First-principles data

| Crystal | Space group | Method | E_form [eV per atom] | lab value |
|---|---|---|---|---|
| rock-salt SrO | - | PBE0 | -2.79 | formation enthalpy -141.1 kcal/mol (298 K) |
| NpPt2Ge2 | Fmmm | r2SCAN | -0.78 | - |